DFT results

(101) surface of α-cristobalite SiO2 with a single-silanol density of 4.9 nm⁻², C atom (in a molecule with no bond to the surface; bonded to N and 3 C; one of 2 alike) of intact adsorbed W(NtBu)2(NMe2)2, adsorption density 0.61 nm⁻² | HSE06 ΔSCF on r2SCAN+rVV10 geometries (remark: not checked against measurements) | core-level C 1s binding-energy shift (relative to C bonded to N and 3 C in gaseous W(NtBu)2(NMe2)2): 0.29 eV
clean (-111)-oriented monoclinic HfO2 surface, C atom (bonded to 2 C and F; one of 2 alike) of intact adsorbed hexafluorobutadiene, adsorption density 0.76 nm⁻² | r2SCAN ΔSCF on r2SCAN+rVV10 geometries (remark: not checked against measurements; at best metastable, as a reacted form is lower) | C 1s core-level shift (CLS) vs. C bonded to 2 C and F in gas-phase C4F6: -1.87 eV | initial-state part of the C 1s shift (relative to C bonded to 2 C and F in gaseous C4F6): -0.29 eV | final-state (screening) part of the C 1s shift (relative to C bonded to 2 C and F in gaseous C4F6): -1.58 eV